* polar orthorhombic (Pca21) HfO2 with Sr on 9.38% of the cation sites and compensating vacancies on 4.69% of the O sites, stress-free, one quasi-random Hf29Sr3O61 cell, single domain, axis 1 the long one and 3 along the polarization as counted from fluorite: r2SCAN meta-GGA (remark: not checked against measurements; the polar phase is strongly distorted) elastic constant C11 293 GPa, elastic constant C22 356 GPa, elastic constant C33 326 GPa, elastic constant C23 121 GPa, elastic constant C13 78 GPa, elastic constant C12 120 GPa
* wurtzite AlN with In on 25% of the cation sites, with the dopants filling adjacent basal planes in turn, stress-free, Al36In12N48 cell, single domain: DFT-LDA (remark: not checked against measurements) elastic constant C11 325 GPa, elastic constant C12 125 GPa, elastic constant C13 108 GPa, elastic constant C33 366 GPa, elastic constant C44 81 GPa
* wurtzite-structure AlN with 6.25% cation-site occupancy by zirconium and 2.08% charge-compensating metal-site vacancies, (0001) film, -1% epitaxial strain, one Al44Zr3N48 SQS supercell, single-domain state: DFT-LDA (remark: not checked against measurements) elastic constant C11 373 GPa, elastic constant C12 160 GPa, elastic constant C13 119 GPa, elastic constant C33 328 GPa, elastic constant C44 103 GPa
* polar orthorhombic (Pca21) Hf0.5Zr0.5O2 with W on 12.5% of the cation sites and compensating vacancies on 6.25% of the cation sites, stress-free, one quasi-random Zr14Hf12W4O64 cell, single domain, axis 1 the long one and 3 along the polarization as counted from fluorite: r2SCAN meta-GGA (remark: not checked against measurements; the polar phase is strongly distorted) elastic constant C11 194 GPa, elastic constant C22 295 GPa, elastic constant C33 284 GPa, elastic constant C23 112 GPa, elastic constant C13 50 GPa, elastic constant C12 102 GPa
* polar o-HfO2 with 6.25% of the cations replaced by Sn, Hf30Sn2O64 SQS (one configuration), (001) film, in-plane strain +2% biaxial, single domain, long axis labelled 1, polarization axis labelled 3 with its sense taken from the fluorite parent: DFT-LDA (remark: not checked against measurements) elastic constant C11 275 GPa, elastic constant C22 381 GPa, elastic constant C33 357 GPa, elastic constant C23 112 GPa, elastic constant C13 75 GPa, elastic constant C12 88 GPa
* HfO2:Mn (Pca2₁, 3.12% cation-site substitution, 1.56% of O sites vacant for charge balance), zero external stress, one Hf31MnO63 SQS supercell, one domain, index 1 for the long axis and 3 for the polar axis, pointing along P relative to fluorite: DFT-LDA (remark: not checked against measurements) elastic constant C11 410 GPa, elastic constant C22 399 GPa, elastic constant C33 395 GPa, elastic constant C23 136 GPa, elastic constant C13 132 GPa, elastic constant C12 164 GPa
* wurtzite ZnO alloyed with Ca at 8.33% of the cation sites, (0001) film, +2% epitaxial strain, one Zn44Ca4O48 SQS supercell, single-domain state: DFT-LDA (remark: not checked against measurements) elastic constant C11 205 GPa, elastic constant C12 125 GPa, elastic constant C13 111 GPa, elastic constant C33 163 GPa, elastic constant C44 41 GPa
* polar o-ZrO2 with 3.12% of the cations replaced by Te, zero external stress, one Zr31TeO64 SQS supercell, one domain, index 1 for the long axis and 3 for the polar axis, pointing along P relative to fluorite: r²SCAN+rVV10 (remark: not checked against measurements) elastic constant C11 369 GPa, elastic constant C22 377 GPa, elastic constant C33 365 GPa, elastic constant C23 124 GPa, elastic constant C13 110 GPa, elastic constant C12 146 GPa
* wurtzite GaN with La on 8.33% of the cation sites, (0001) film at -3% biaxial strain, one quasi-random Ga44La4N48 cell, single domain: r2SCAN meta-GGA (remark: not checked against measurements) elastic constant C11 337 GPa, elastic constant C12 165 GPa, elastic constant C13 118 GPa, elastic constant C33 375 GPa, elastic constant C44 72 GPa
* wurtzite ZnO alloyed with Cd at 25% of the cation sites, unstressed single-domain crystal, disorder represented by a single Zn36Cd12O48 quasirandom cell: r2SCAN meta-GGA (remark: not checked against measurements) elastic constant C11 185 GPa, elastic constant C12 121 GPa, elastic constant C13 108 GPa, elastic constant C33 184 GPa, elastic constant C44 32 GPa
* wurtzite GaN with Sc on 50% of the cation sites, with the dopants filling whole columns along c, stress-free, Ga24Sc24N48 cell, single domain: DFT-LDA (remark: not checked against measurements) elastic constant C11 272 GPa, elastic constant C12 158 GPa, elastic constant C13 137 GPa, elastic constant C33 170 GPa, elastic constant C44 78 GPa
* wurtzite Al0.67Sc0.33N alloyed with La at 4.17% of the cation sites, unstressed single-domain crystal, disorder represented by a single Al30Sc16La2N48 quasirandom cell: DFT-LDA (remark: not checked against measurements) elastic constant C11 283 GPa, elastic constant C12 151 GPa, elastic constant C13 134 GPa, elastic constant C33 189 GPa, elastic constant C44 91 GPa
* o-HfO2 (Pca2₁, polar) with 1.56% of O sites vacant and uncompensated, no applied stress, Hf32O63 model cell, single-domain crystal, axis convention: 1 the longest axis, 3 parallel to P on the fluorite-referenced branch: HSE06 hybrid DFT (remark: not checked against measurements) elastic constant C11 382 GPa, elastic constant C22 417 GPa, elastic constant C33 403 GPa, elastic constant C23 131 GPa, elastic constant C13 108 GPa, elastic constant C12 146 GPa
* Hf0.5Zr0.5O2:Fe (Pca2₁, 18.8% cation-site substitution, 4.69% of O sites vacant for charge balance), zero external stress, one Hf13Zr13Fe6O61 SQS supercell, one domain, index 1 for the long axis and 3 for the polar axis, pointing along P relative to fluorite: r²SCAN+rVV10 (remark: not checked against measurements; an electronic state is unsure) elastic constant C11 325 GPa, elastic constant C22 357 GPa, elastic constant C33 347 GPa, elastic constant C23 120 GPa, elastic constant C13 106 GPa, elastic constant C12 136 GPa
* wurtzite AlN carrying Zn on the cation sublattice at 4.17% site occupancy and O on the anion sublattice at 4.17% site occupancy, unstressed single-domain crystal, disorder represented by a single Al46Zn2N46O2 quasirandom cell: r²SCAN+rVV10 (remark: not checked against measurements) elastic constant C11 394 GPa, elastic constant C12 138 GPa, elastic constant C13 107 GPa, elastic constant C33 377 GPa, elastic constant C44 117 GPa
* ZnO (wurtzite), Mg content 25% of all cation sites, Mg in alternate (0001) layers only, unstrained single-domain Zn36Mg12O48 supercell: DFT-LDA (remark: not checked against measurements) elastic constant C11 216 GPa, elastic constant C12 131 GPa, elastic constant C13 116 GPa, elastic constant C33 214 GPa, elastic constant C44 40 GPa
* HfO2:Sc (Pca2₁, 6.25% cation-site substitution, 1.56% of O sites vacant for charge balance), Hf30Sc2O63 SQS (one configuration), (001) film, in-plane strain +2% biaxial, single domain, long axis labelled 1, polarization axis labelled 3 with its sense taken from the fluorite parent: DFT (PBEsol) (remark: not checked against measurements) elastic constant C11 265 GPa, elastic constant C22 357 GPa, elastic constant C33 350 GPa, elastic constant C23 109 GPa, elastic constant C13 78 GPa, elastic constant C12 84 GPa
* Ga/Ta co-substituted Pca2₁ Hf0.5Zr0.5O2 (Ga on 6.25% of cation sites, Ta on 6.25% of cation sites), zero external stress, one Hf14Zr14Ga2Ta2O64 SQS supercell, one domain, index 1 for the long axis and 3 for the polar axis, pointing along P relative to fluorite: r2SCAN meta-GGA (remark: not checked against measurements) elastic constant C11 307 GPa, elastic constant C22 384 GPa, elastic constant C33 390 GPa, elastic constant C23 127 GPa, elastic constant C13 86 GPa, elastic constant C12 114 GPa
* polar orthorhombic (Pca21) Hf0.5Zr0.5O2 with Lu on 6.25% of the cation sites and compensating vacancies on 1.56% of the O sites, stress-free, one quasi-random Hf15Zr15Lu2O63 cell, single domain, axis 1 the long one and 3 along the polarization as counted from fluorite: DFT (PBEsol) (remark: not checked against measurements) elastic constant C11 364 GPa, elastic constant C22 374 GPa, elastic constant C33 371 GPa, elastic constant C23 127 GPa, elastic constant C13 117 GPa, elastic constant C12 148 GPa
* polar orthorhombic (Pca21) ZrO2, (001) film, -1% biaxial strain, single domain, axis 1 = long axis, axis 3 ∥ P (fluorite reference): DFT-LDA (remark: not checked against measurements) elastic constant C11 437 GPa, elastic constant C22 399 GPa, elastic constant C33 392 GPa, elastic constant C23 143 GPa, elastic constant C13 142 GPa, elastic constant C12 191 GPa
* wurtzite AlN doped with 41.7% Sc on the cation sites, with the dopants aligned in continuous columns along the c axis, unstrained single-domain Al28Sc20N48 supercell: HSE06 hybrid DFT elastic constant C11 304 GPa, elastic constant C12 155 GPa, elastic constant C13 135 GPa, elastic constant C33 180 GPa, elastic constant C44 109 GPa
* wurtzite GaN alloyed with Lu at 16.7% of the cation sites, (0001) film, -3% epitaxial strain, one Ga40Lu8N48 SQS supercell, single-domain state: r²SCAN+rVV10 (remark: not checked against measurements) elastic constant C11 337 GPa, elastic constant C12 167 GPa, elastic constant C13 128 GPa, elastic constant C33 360 GPa, elastic constant C44 67 GPa
* In/Ta co-substituted Pca2₁ HfO2 (In on 6.25% of cation sites, Ta on 6.25% of cation sites), zero external stress, one Hf28In2Ta2O64 SQS supercell, one domain, index 1 for the long axis and 3 for the polar axis, pointing along P relative to fluorite: DFT (PBEsol) (remark: not checked against measurements) elastic constant C11 370 GPa, elastic constant C22 390 GPa, elastic constant C33 380 GPa, elastic constant C23 131 GPa, elastic constant C13 111 GPa, elastic constant C12 147 GPa
* Hf0.5Zr0.5O2:Sr (Pca2₁, 3.12% cation-site substitution, 1.56% of O sites vacant for charge balance), Zr16Hf15SrO63 SQS (one configuration), (001) film, in-plane strain -3% biaxial, single domain, long axis labelled 1, polarization axis labelled 3 with its sense taken from the fluorite parent: DFT (PBEsol) (remark: not checked against measurements) elastic constant C11 440 GPa, elastic constant C22 359 GPa, elastic constant C33 399 GPa, elastic constant C23 148 GPa, elastic constant C13 147 GPa, elastic constant C12 205 GPa
* HfO2:In (Pca2₁, 6.25% cation-site substitution, 1.56% of O sites vacant for charge balance), zero external stress, one Hf30In2O63 SQS supercell, one domain, index 1 for the long axis and 3 for the polar axis, pointing along P relative to fluorite: DFT-LDA (remark: not checked against measurements) elastic constant C11 409 GPa, elastic constant C22 405 GPa, elastic constant C33 403 GPa, elastic constant C23 141 GPa, elastic constant C13 135 GPa, elastic constant C12 168 GPa
* HfO2:Sc (Pca2₁, 18.8% cation-site substitution, 4.69% of O sites vacant for charge balance), zero external stress, one Hf26Sc6O61 SQS supercell, one domain, index 1 for the long axis and 3 for the polar axis, pointing along P relative to fluorite: r²SCAN+rVV10 (remark: not checked against measurements; the polar phase is strongly distorted; a more distorted form of the stress-free polar phase is lower) elastic constant C11 328 GPa, elastic constant C22 397 GPa, elastic constant C33 408 GPa, elastic constant C23 124 GPa, elastic constant C13 89 GPa, elastic constant C12 122 GPa
* wurtzite Ga0.75Sc0.25N alloyed with Lu at 4.17% of the cation sites, unstressed single-domain crystal, disorder represented by a single Ga34Sc12Lu2N48 quasirandom cell: DFT-LDA (remark: not checked against measurements) elastic constant C11 292 GPa, elastic constant C12 146 GPa, elastic constant C13 126 GPa, elastic constant C33 247 GPa, elastic constant C44 76 GPa
* As-doped wurtzite AlN (4.17% anion substitution), unstrained single-domain Al48N46As2 supercell: r²SCAN+rVV10 (remark: not checked against measurements) elastic constant C11 383 GPa, elastic constant C12 136 GPa, elastic constant C13 99 GPa, elastic constant C33 376 GPa, elastic constant C44 114 GPa
* polar orthorhombic (Pca21) HfO2, (001) film, -2% biaxial strain, single domain, axis 1 = long axis, axis 3 ∥ P (fluorite reference): r²SCAN+rVV10 (remark: not checked against measurements) elastic constant C11 487 GPa, elastic constant C22 430 GPa, elastic constant C33 442 GPa, elastic constant C23 157 GPa, elastic constant C13 149 GPa, elastic constant C12 211 GPa
* polar orthorhombic (Pca21) Hf0.5Zr0.5O2, Hf16Zr16O64 SQS (one configuration), (011) film, in-plane strain -3% biaxial, single domain, long axis labelled 1, polarization axis labelled 3 with its sense taken from the fluorite parent: DFT-LDA (remark: not checked against measurements) elastic constant C11 479 GPa, elastic constant C22 455 GPa, elastic constant C33 404 GPa, elastic constant C23 159 GPa, elastic constant C13 166 GPa, elastic constant C12 211 GPa
* polar orthorhombic (Pca21) ZrO2 with Y on 6.25% of the cation sites, Sc on 6.25% of the cation sites and compensating vacancies on 3.12% of the O sites, stress-free, one quasi-random Zr28Y2Sc2O62 cell, single domain, axis 1 the long one and 3 along the polarization as counted from fluorite: r²SCAN+rVV10 (remark: not checked against measurements; a more distorted form of the stress-free polar phase is lower) elastic constant C11 342 GPa, elastic constant C22 371 GPa, elastic constant C33 380 GPa, elastic constant C23 129 GPa, elastic constant C13 115 GPa, elastic constant C12 144 GPa
* polar o-ZrO2 with 6.25% of the cations replaced by Ce, Zr30Ce2O64 SQS (one configuration), (001) film, in-plane strain +1% biaxial, single domain, long axis labelled 1, polarization axis labelled 3 with its sense taken from the fluorite parent: r²SCAN+rVV10 (remark: not checked against measurements) elastic constant C11 312 GPa, elastic constant C22 370 GPa, elastic constant C33 352 GPa, elastic constant C23 118 GPa, elastic constant C13 93 GPa, elastic constant C12 114 GPa